Computed values

the cadmium mercury zinc sulfide CdHgZnS3 (space group Imm2, #44) was studied in LDA, where its calculated band gap equals 0.56 eV.
Ir on the Ru site in rutile RuO2 (1/8 substitution) was studied in PBEsol, where its cell length a equals 4.467 angstrom, its unit-cell edge length c equals 3.105 angstrom, its ⟨dNN⟩ (dopant site, 6-fold coordination) equals 1.979 angstrom and its ΔV/V (per-atom volumes) equals 0.381 %.